| compound | space group | case | method | result |
|---|---|---|---|---|
| CaPS3 | R-3 | +4.5% axial strain along [1-100] at fixed cross-section | HSE06+D3 | calculated E_g (direct) 3.891 eV; energy relative to the unstrained structure 9.150 meV/atom; longitudinal stress in uniaxial tension (+) or compression (−) 2.728 GPa |
| AuS2Cl | C222_1 | [100] axis strained uniaxially by +0.5% | r²SCAN | calculated E_g (direct) 1.392 eV |
| beta-aluminum titanate | Cmcm | [001] axis strained uniaxially by +2% | DD-r²SCANH | calculated E_g (direct) 5.986 eV |
| Na3TaSe4 | I-42m | on the lattice of Na3TaS4 | SCAN+rVV10 | calculated E_g (direct) 2.927 eV |